At the r²SCAN level, a neutral V interstitial in MgSc2VO6 [P1] (30-atom cell) (remark: doubtful) shows a calculated widest gap near the Fermi level of 1.324 eV.
According to HSE06+D3(BJ), a Sb-on-Pt substitution (site 2 of 2) in ZrTa2Pt2Se10 [P3m1] (1 out of 6) (remark: doubtful: it includes the strain energy of another functional's geometry) has a substitution energy of 1.17 eV.
At the GGA-PBEsol level, Mn5CoNi4 [P4/m] shows a calculated band gap of 0.00 eV.
According to PET-OMat-S (machine-learned potential), a neutral As vacancy in a sheet of Sb3AsS6 (40-atom cell, from the pure elements) has a formation energy of 1.72 eV.
According to PET-OMat-S (machine-learned potential), La2CeSn3Bi6 [C2/m] has a shear modulus (Hill average) of 18.21 GPa, a Young's modulus (Hill average) of 49.01 GPa, a highest zone-centre vibration of the computed cell of 111.8 cm⁻¹, an energy of mixing from LaSnBi2 and CeSnBi2 in the P4/mmm structure of -0.442 meV/atom, a Poisson's ratio (Hill average) of 0.345 and a longitudinal speed of sound in a polycrystal of 2.870 km/s.
At the HSE level, the (100) surface of Ra2MgF6 [I4/mmm] (8.2 Å film) shows an electron affinity of 1.29 eV.
According to GGA-PBEsol, a neutral vacancy on the Mo sublattice (site 1 of 7) in WMo15 [Cmmm] (32-atom supercell, W-rich conditions) has a formation energy of 3.14 eV.
According to r²SCAN, Nb3W4Mo [P4mm] has a lattice constant a of 3.199 Å, a lattice constant c of 12.95 Å, a density of 13.91 g/cm³, a mean distance to the nearest neighbour of 2.770 Å and a shortest distance between two atoms of 2.747 Å.